| crystal | symmetry | functional | remark | piezoelectric modulus d15 [pC/N] | piezoelectric modulus d31 [pC/N] | piezoelectric modulus d33 [pC/N] |
|---|---|---|---|---|---|---|
| SnMn3O8 | P6_3mc, No. 186 | r2SCAN+U and HSE06 | signs depend on the cell's orientation | 3.6 | 1.3 | -2.1 |